monoclinic Rb2BaCa2HfO6 in C2/m, No. 12 by HSEsol -> calculated band gap 4.4 eV
orthorhombic ordered Mg0.75Zn0.25O in Cmmm, No. 65 by evGW0 -> calculated band gap 5.9 eV